Calculated properties

## Li2TaNbO6 [R3, no. 146], (11-20)-plane biaxial strain: -0.75%
DFT-PBEsol results
ε⊥ (normal to the (11-20) plane): 0.470 %

## NiAg [R-3m, no. 166], (11-20)-plane biaxial strain: +1%
DFT-PBE results
ε⊥ (normal to the (11-20) plane): -0.792 %

## Ba2PtAuAs2 [P-6m2], +1.5% biaxial strain in the (11-20) plane
DFT-PBE results
ε⊥ (normal to the (11-20) plane): -1.193 %

## GaAlSb2 [P3m1, no. 156], (11-20)-plane biaxial strain: -3%
DFT-PBE results
ε⊥ (normal to the (11-20) plane): 2.162 %

## Hf3Zr3Al6C10 [P3m1, no. 156], (11-20)-plane biaxial strain: +1.5%
DFT-r2SCAN results
ε⊥ (normal to the (11-20) plane): -0.665 %

## AgCuAl2 [R3m, no. 160], (11-20)-plane biaxial strain: +2%
DFT-PBE results
ε⊥ (normal to the (11-20) plane): -1.732 %

## cadmoselite (cadmium selenide), (11-20)-plane biaxial strain: +0.8%
DFT-PBEsol results
ε⊥ (normal to the (11-20) plane): -0.886 %

## PbGe [P63mc], -0.75% biaxial strain in the (11-20) plane
DFT-r2SCAN results
ε⊥ (normal to the (11-20) plane): 0.516 %

## MgGeO3 [R32], -1.6% biaxial strain in the (11-20) plane
DFT-r2SCAN results
ε⊥ (normal to the (11-20) plane): 1.130 %

## NbCrAlC [P-6m2, no. 187], (11-20)-plane biaxial strain: +2.4%
DFT-r2SCAN results
ε⊥ (normal to the (11-20) plane): -1.343 %

## Al3PAs2 [P3m1, no. 156], (11-20)-plane biaxial strain: +0.5%
DFT-PBE results
ε⊥ (normal to the (11-20) plane): -0.287 %

## InGaO3 [R3c, no. 161], (11-20)-plane biaxial strain: +1.5%
DFT-PBE results
ε⊥ (normal to the (11-20) plane): -1.167 %

## GaAlN2 [P3m1, no. 156], (11-20)-plane biaxial strain: +2%
DFT-PBEsol results
ε⊥ (normal to the (11-20) plane): -1.132 %

## CsO3Cl [R3m, no. 160], (11-20)-plane biaxial strain: -0.75%
DFT-PBE results
ε⊥ (normal to the (11-20) plane): 0.534 %

## CsGeI3 [R3m], +0.5% biaxial strain in the (11-20) plane
DFT-PBEsol results
ε⊥ (normal to the (11-20) plane): -0.322 %

## wurtzite aluminum antimonide, (11-20)-plane biaxial strain: +1%
DFT-PBEsol results
ε⊥ (normal to the (11-20) plane): -0.644 %

## Na2ZrWS4 [P-6m2, no. 187], (11-20)-plane biaxial strain: +1.5%
DFT-PBE results
ε⊥ (normal to the (11-20) plane): -1.407 %

## Mg3Sb2 (magnesium antimonide) [P-3m1, no. 164], (11-20)-plane biaxial strain: -0.5%
DFT-r2SCAN results
ε⊥ (normal to the (11-20) plane): 0.389 %

## ScInAl2N4 [P3m1, no. 156], (11-20)-plane biaxial strain: -1.5%
DFT-PBE results
ε⊥ (normal to the (11-20) plane): 1.324 %

## Mg2CdZn3Se6 [P3m1], +0.5% biaxial strain in the (11-20) plane
DFT-PBEsol results
ε⊥ (normal to the (11-20) plane): -0.476 %

## InGaAlN3 [P3m1, no. 156], (11-20)-plane biaxial strain: -0.75%
DFT-PBE results
ε⊥ (normal to the (11-20) plane): 0.410 %

## alpha-gallium arsenate, (11-20)-plane biaxial strain: -1.5%
DFT-PBE results
ε⊥ (normal to the (11-20) plane): 1.269 %

## CoCuSn2 [P-3m1, no. 164], (11-20)-plane biaxial strain: -0.8%
DFT-PBEsol results
remark: doubtful
ε⊥ (normal to the (11-20) plane): 0.929 %

## CsTe2O6 [R-3m, no. 166], (11-20)-plane biaxial strain: +1%
DFT-PBEsol results
ε⊥ (normal to the (11-20) plane): -0.553 %

## Al4HfZrC5 [R3m, no. 160], (11-20)-plane biaxial strain: -1%
DFT-PBE results
ε⊥ (normal to the (11-20) plane): 0.545 %

## ScIn2YN4 [P3m1], -3% biaxial strain in the (11-20) plane
DFT-r2SCAN results
ε⊥ (normal to the (11-20) plane): 3.548 %

## MgCdZn2O4 [P3m1], +2% biaxial strain in the (11-20) plane
DFT-PBEsol results
ε⊥ (normal to the (11-20) plane): -2.208 %

## InSn [P63/mmc], -0.5% biaxial strain in the (11-20) plane
DFT-PBEsol results
ε⊥ (normal to the (11-20) plane): 0.770 %

## Ge3Si [R3m, no. 160], (11-20)-plane biaxial strain: +1.2%
DFT-PBEsol results
ε⊥ (normal to the (11-20) plane): -0.537 %

## CdZnS2 [P3m1, no. 156], (11-20)-plane biaxial strain: +1.5%
DFT-PBEsol results
ε⊥ (normal to the (11-20) plane): -1.459 %

## FeNiTe2 [P-3m1, no. 164], (11-20)-plane biaxial strain: -3.6%
DFT-PBEsol results
ε⊥ (normal to the (11-20) plane): 3.311 %

## Tl8C4Te2SeS [R3m], -1% biaxial strain in the (11-20) plane
DFT-PBEsol results
ε⊥ (normal to the (11-20) plane): 0.897 %